[HSE06 on r2SCAN+rVV10 geometries] ZrO₂ (polar orthorhombic Pca2₁) doped with Ga on 6.25% of the cation sublattice and charge-balanced by vacancies on 1.56% of O sites, (001) epitaxial film, -3% biaxial strain, alloy modeled by one Zr₃₀Ga₂O₆₃ SQS, polarization reversal of 32 formula units along the lowest path found without constraints (remark: not checked against measurements; the path passes a structure below both polar states): energy barrier for polarization reversal = 32.7 meV per formula unit